Calculated properties

Formula & Symmetry & Functional & Remark & Result \\
\hline
AlNdH6 & R-3m, rhombohedral & r2SCAN & 4f levels left out & gap slope with pressure 18.5 meV/GPa; theoretical gap slope with log volume -1.34 eV; theoretical least direct gap slope with log volume -0.49 eV; hydrostatic bulk modulus 72.5 GPa \\
In7Au3La & R-3c, rhombohedral & r2SCAN & - & resistivity times mean free path along worst axis 65.8 ×10⁻¹⁶ Ω m² \\
ZnRhZr6 & R-3, rhombohedral & r2SCAN & - & field gradient Vzz (Zn) 0.08 ×10²¹ V/m²; field gradient's asymmetry (Zn) 0.00; quadrupole coupling size (Zn) 0.242 MHz; highest NQR line (Zn) 0.073 MHz \\
Fe2(NH3)10OCl4·8NH3 & P-1, triclinic & r2SCAN+U+rVV10 & - & energy above hull 0.0 meV/atom; density 1.35 g/cm³ \\
Pd2Mg10La & Fmmm, orthorhombic & r2SCAN & - & width of hyperbolic range 0.00 eV; mean interband ε2 from 800 to 2500 nm 50 \\
CaHf4Ir5 & P4/mmm & r2SCAN & - & colour CIELAB (L*) 69; colour CIELAB (a*) 7; colour CIELAB (b*) 7; colour CIELAB (C*) 10 \\
PdCo7 & P-6m2, hexagonal & r2SCAN & - & colour CIELAB (L*) 87; colour CIELAB (a*) -1; colour CIELAB (b*) 1; colour CIELAB (C*) 1 \\
ScTiAl2 & P4/mmm & r2SCAN & - & absorption of a small sphere in water (400 to 700 nm) 16 μm²/μm³; absorption of a small sphere in water (700 to 1350 nm) 5.8 μm²/μm³ \\
OsPb2O5 & Immm, orthorhombic & r2SCAN & - & states at Fermi level with spin-orbit coupling 0.38 per eV per atom \\
PtAcRbO3 & C2/m, monoclinic & r2SCAN & - & mean Bader charge (Rb) 0.82 e; mean Bader charge (Pt) 0.70 e; mean Bader charge (Ac) 2.22 e; mean Bader charge (O) -1.25 e \\
Zn5NiTi6 & Immm, orthorhombic & r2SCAN & - & largest spin moment within a sphere 0.79 μB \\
CoMgLa2Sr & P4/mmm, tetragonal & r2SCAN & - & electrons outside the atoms per formula unit 0.08 \\
Tl2Cs3Br5Cl2 & I4/mmm, tetragonal & r2SCAN+rVV10 & - & electrons per atom (filled shells, Cs 5p) 6.0; band centre from the Fermi level (filled shells, Cs 5p) -8.24 eV; electrons per atom (filled shells, Tl 6s) 1.5; band centre from the Fermi level (filled shells, Tl 6s) -5.30 eV; electrons per atom (filled shells, Tl 6p) 1.3; electrons per atom (filled shells, Br 4p) 5.4 \\
AuLa4GeO & Cmcm, orthorhombic & r2SCAN & - & mean Bader charge (La) 1.39 e; mean Bader charge (Au) -2.12 e; mean Bader charge (Ge) -2.01 e; mean Bader charge (O) -1.45 e \\
Cd2Rb2Si2O7 & P-31m, trigonal & r2SCAN & - & hole mass (in the ab plane) 1.6 m_e; hole mass (along c) 8.6 m_e \\
Mg2RhAl4Ge2 & I4/mmm & r2SCAN & - & nearest neighbours (Rh–Al) 2.48 Å; nearest neighbours (Mg–Ge) 2.71 Å \\
VNiAl & Cmcm & r2SCAN & - & nearest neighbours (Ni–Al) 2.48 Å; nearest neighbours (V–V) 2.48 Å \\
FrPdPo & C2/m & r2SCAN+rVV10 & - & unscreened plasma energy of free electrons 2.87 eV; least unscreened plasma energy over polarisations 0.32 eV; sunlight absorbed by an opaque piece 70 %; daylight through a 10 nm film 72 %; mean interband ε2 from 800 to 2500 nm 3.0 \\
Ga3In5Mg3 & P-62m, hexagonal & r2SCAN & - & nearest neighbours (Ga–Ga) 2.64 Å; nearest neighbours (Mg–Ga) 2.78 Å; nearest neighbours (In–Ga) 2.88 Å; nearest neighbours (In–In) 3.07 Å \\
Pt5Ba & P6/mmm, hexagonal & r2SCAN & - & mean Bader basin volume (Ba) 22.2 Å³; mean Bader basin volume (Pt) 18.8 Å³ \\
Ag2CuY8 & C2/m, monoclinic & r2SCAN & - & magnetisation 0.025 T; spin polarisation at Fermi level 4 % \\
Ca2Rh5InAs2 & P4/mbm & r2SCAN & - & resistivity times mean free path along worst axis 63.3 ×10⁻¹⁶ Ω m² \\
C16H12F16I2N2 & P-1, triclinic & r2SCAN+rVV10 & - & field gradient Vzz (N) -7.38 ×10²¹ V/m²; field gradient's asymmetry (N) 0.05; quadrupole coupling size (N) 3.65 MHz; highest NQR line (N) 2.78 MHz; field gradient Vzz (I) 126 ×10²¹ V/m²; field gradient's asymmetry (I) 0.02 \\
InNi4La & F-43m, cubic & r2SCAN & - & states at the Fermi level 0.51 per eV per atom \\